DFT results

1. caesium tetrachloroaurate (C2/c): r2SCAN+rVV10 square root of the per-axis mean-square displacement (MSD) of Cs at 298 K 0.212 Å, square root of the per-axis mean-square displacement (MSD) of Au at 298 K 0.166 Å, square root of the per-axis mean-square displacement (MSD) of Cl at 298 K 0.211 Å
2. NiAs-type CuSn: r2SCAN square root of the per-axis mean-square displacement (MSD) of Cu at 298 K 0.101 Å, square root of the per-axis mean-square displacement (MSD) of Sn at 298 K 0.098 Å